InGaPAs (space group #156) by SevenNet-0 (machine-learned potential) -> formation energy from the elements -0.3 eV atom⁻¹
B3N2P (space group #44) by PBE+D3(BJ) -> CBM effective mass 0.33 m0